Simulation summary

r2SCAN+rVV10 run on Ba5GeO4Br6 (space group C2/c) finished: electrons per atom (filled shells, Ba 5p) = 6.0, band centre from the valence band top (filled shells, Ba 5p) = -10.76 eV, electrons per atom (filled shells, Ge 4s) = 0.5, band centre from the valence band top (filled shells, Ge 4s) = -5.68 eV, electrons per atom (filled shells, Ge 4p) = 1.0, band centre from the valence band top (filled shells, Ge 4p) = -2.94 eV
r2SCAN run on AuCu2Pt5 (space group Pbam) finished: electrons per atom (filled shells, Pt 5d) = 9.0, band centre from the Fermi level (filled shells, Pt 5d) = -3.23 eV, electrons per atom (filled shells, Cu 3d) = 9.8, band centre from the Fermi level (filled shells, Cu 3d) = -2.28 eV, electrons per atom (filled shells, Au 5d) = 9.6, band centre from the Fermi level (filled shells, Au 5d) = -4.72 eV
r2SCAN run on ZnMnY4 (space group P-1) finished: electrons per atom (filled shells, Y 4d) = 2.2, band centre from the Fermi level (filled shells, Y 4d) = -1.19 eV, electrons per atom (filled shells, Mn 3d) = 5.5, band centre from the Fermi level (filled shells, Mn 3d) = -3.09 eV, electrons per atom (filled shells, Zn 3d) = 9.9, band centre from the Fermi level (filled shells, Zn 3d) = -7.11 eV
r2SCAN run on In3Rh4Nb (space group I4/mmm) finished: electrons per atom (filled shells, Nb 4d) = 3.9, band centre from the Fermi level (filled shells, Nb 4d) = -3.50 eV, electrons per atom (filled shells, Rh 4d) = 8.4, band centre from the Fermi level (filled shells, Rh 4d) = -2.89 eV, electrons per atom (filled shells, In 5s) = 1.0, band centre from the Fermi level (filled shells, In 5s) = -7.12 eV
r2SCAN run on Zr3CTe3 (space group P2_1/m) finished: electrons per atom (filled shells, Zr 4d) = 2.9, electrons per atom (filled shells, C 2p) = 3.3, band centre from the Fermi level (filled shells, C 2p) = -3.31 eV, electrons per atom (filled shells, Te 5s) = 1.8, band centre from the Fermi level (filled shells, Te 5s) = -11.24 eV, electrons per atom (filled shells, Te 5p) = 4.4
r2SCAN run on Sr3In2Ge2 (space group Immm) finished: electrons per atom (filled shells, In 5s) = 1.2, band centre from the Fermi level (filled shells, In 5s) = -6.00 eV, electrons per atom (filled shells, In 5p) = 2.5, band centre from the Fermi level (filled shells, In 5p) = -2.51 eV, electrons per atom (filled shells, Ge 4s) = 1.5, band centre from the Fermi level (filled shells, Ge 4s) = -8.20 eV
r2SCAN run on MgV4S8 (space group R-3m) finished: electrons per atom (filled shells, V 3d) = 3.7, band centre from the Fermi level (filled shells, V 3d) = -2.47 eV, electrons per atom (filled shells, S 3p) = 4.7, band centre from the Fermi level (filled shells, S 3p) = -3.42 eV
r2SCAN+U run on CoFe5P6O24 (space group R3) finished: electrons per atom (filled shells, Co 3d) = 6.8, band centre from the valence band top (filled shells, Co 3d) = -4.58 eV, electrons per atom (filled shells, Fe 3d) = 5.6, band centre from the valence band top (filled shells, Fe 3d) = -5.94 eV, electrons per atom (filled shells, P 3p) = 1.0, band centre from the valence band top (filled shells, P 3p) = -5.15 eV
r2SCAN run on PtV3N (space group Pmmm) finished: electrons per atom (filled shells, V 3d) = 3.8, band centre from the Fermi level (filled shells, V 3d) = -2.15 eV, electrons per atom (filled shells, Pt 5d) = 8.8, band centre from the Fermi level (filled shells, Pt 5d) = -4.18 eV, electrons per atom (filled shells, N 2p) = 4.1, band centre from the Fermi level (filled shells, N 2p) = -6.16 eV
r2SCAN run on Zn3FeCr8S16 (space group R3m) finished: electrons per atom (filled shells, S 3p) = 4.8, band centre from the valence band top (filled shells, S 3p) = -3.66 eV
r2SCAN run on PdPt2Zn4 (space group I4/mmm) finished: electrons per atom (filled shells, Pd 4d) = 9.6, band centre from the Fermi level (filled shells, Pd 4d) = -3.36 eV, electrons per atom (filled shells, Pt 5d) = 9.3, band centre from the Fermi level (filled shells, Pt 5d) = -3.80 eV, electrons per atom (filled shells, Zn 3d) = 10, band centre from the Fermi level (filled shells, Zn 3d) = -7.56 eV
r2SCAN run on Ba(BrO3)2·H2O (space group C2/c) finished: electrons per atom (filled shells, Ba 5p) = 6.0, band centre from the valence band top (filled shells, Ba 5p) = -9.68 eV, electrons per atom (filled shells, H 1s) = 0.4, band centre from the valence band top (filled shells, H 1s) = -6.21 eV, electrons per atom (filled shells, Br 4p) = 2.4, band centre from the valence band top (filled shells, Br 4p) = -5.69 eV
r2SCAN+rVV10 run on C14H12CuN2O10 (space group P-1) finished: electrons per atom (filled shells, C 2p) = 2.3, band centre from the valence band top (filled shells, C 2p) = -5.51 eV, electrons per atom (filled shells, O 2p) = 4.7, band centre from the valence band top (filled shells, O 2p) = -4.07 eV
r2SCAN+U run on Ba4Mn3CmO12 (space group C2/m) finished: electrons per atom (filled shells, Ba 5p) = 5.9, band centre from the valence band top (filled shells, Ba 5p) = -11.17 eV, electrons per atom (filled shells, Mn 3d) = 4.8, band centre from the valence band top (filled shells, Mn 3d) = -4.02 eV, electrons per atom (filled shells, Cm 6d) = 1.6, band centre from the valence band top (filled shells, Cm 6d) = -3.33 eV
r2SCAN+rVV10 run on PtRb2I2Br4 (space group I4/mmm) finished: electrons per atom (filled shells, Br 4p) = 5.4, band centre from the valence band top (filled shells, Br 4p) = -2.06 eV
r2SCAN run on NH4CsCl2 (space group I4_1/amd) finished: electrons per atom (filled shells, Cs 5p) = 6.0, band centre from the valence band top (filled shells, Cs 5p) = -5.86 eV, electrons per atom (filled shells, N 2p) = 4.2, band centre from the valence band top (filled shells, N 2p) = -7.57 eV, electrons per atom (filled shells, H 1s) = 0.4, band centre from the valence band top (filled shells, H 1s) = -7.56 eV